Q: What does r²SCAN give for perovskite-type Mn4C [Pm-3m] (uniaxial [001] strain of +3.6%, laterally clamped)?
A: The density of states within about 0.2 eV of the Fermi energy is 0.938 states/eV per atom, the spin polarisation of the electronic states near the Fermi level is -26.60 % and the largest on-site spin moment is 3.988 Bohr magnetons.

Q: What does MACE-MPA-0 (machine-learned potential) give for ordered Hf0.5Ti0.5NH [P4mm]?
A: The elastic constant C11 is 114.9 GPa, the elastic constant C12 is 242.6 GPa, the elastic constant C13 is 15.31 GPa, the elastic constant C33 is 177.1 GPa and the elastic constant C44 is -70.41 GPa.

Task: estimate the PBEsol result for Fe2PtNiSi4 [Amm2].
Answer: density of states within about 0.2 eV of the Fermi energy 0.508 states/eV per atom, spin polarisation of the electronic states near the Fermi level -39.53 % and largest on-site spin moment 1.182 Bohr magnetons

Q: What does r2SCAN+D3(BJ) give for GeSeTe [Immm]?
A: The distance from Te to its farthest first-shell neighbor is 2.597 Å.